At the revPBE level, rock salt calcium sulphide (Fm-3m, #225) shows an average electron effective mass of 0.42 m_0.